Simulation summary

Q: What does GGA-PBE give for EuIn2 [P63/mmc]?
A: The largest atomic moment is 6.84 μB, the magnetisation is 0.95 T, the size of the spin polarisation at Fermi level is 53 % and the lead of parallel spins over the best other order is 4 meV per magnetic atom.

Q: What does GGA-PBE give for Rb2TiBr6 [Fm-3m]?
A: The volume is 35.0 Å³ per atom.